Simulation summary

Formula; Symmetry; Case; Method; Remark; Result
Nb₈Mn; #139; neutral Nᵢ, periodic cell with 27 atoms; r2SCAN meta-GGA; doubtful; average DOS within approximately ±0.4 eV of the Fermi level 0.915 states/eV per atom
Y₅Bi₄Te; #87; (100) slab, 9.8-Å-thick slab; DFT (PBEsol); doubtful; average DOS within approximately ±0.2 eV of the Fermi level 0.338 states/eV per atom
Ni₂B; #140; Te_B, 1/8 substitution; r2SCAN meta-GGA; -; "lattice constant a 5.101 angstrom; c lattice constant 4.358 angstrom; mean dopant-site bond length (CN = 10) 2.430 angstrom; relative change in volume per atom 10.74 %"
MnPd10; C2/m; (001) surface, 5.9 Å film; r2SCAN meta-GGA; -; total magnetic moment per atom 0.64 μB per atom
laitakarite (Bi₄Se₂S); -; -; rVV10; -; average DOS within approximately ±0.4 eV of the Fermi level 0.180 states/eV per atom
Ca₃Sc₂HfAs₆; #12; (010) slab, 17.7-Å-thick slab; DFT-LDA; -; average DOS within approximately ±0.2 eV of the Fermi level 0.246 states/eV per atom
Be₄SbAsN₆; #8; -; DFT (PBEsol); -; "longitudinal wave speed cL in a polycrystal 8.659 km s⁻¹; transverse wave speed cT in a polycrystalline solid 5.246 km s⁻¹; Debye temperature from elastic constants 825.3 K"
MgY₂; #63; -; OFR2; doubtful: it includes the strain energy of another functional's geometry; enthalpy of formation -0.08 eV/atom
FrK2Ag3Bi2; R-3m; -; r2SCAN meta-GGA; -; incompressibility 19 GPa
Zr2N2O; C2/m; (010) surface, 4.3 Å film; HSE06 hybrid DFT; -; "average nearest-neighbor distance ⟨dNN⟩ 2.001 angstrom; slab thickness between the outermost nuclei 2.484 angstrom; shortest interatomic contact 1.930 angstrom"
B2 IrAl; #221; Mo_Ir, 25% Mo-doped; HSE12s; -; average DOS within approximately ±0.4 eV of the Fermi level 0.526 states/eV per atom
Na₃Sr₃P₂Sb; #189; -; DFT (PBEsol); -; directionally averaged hole effective mass (harmonic mean) 0.358 m_e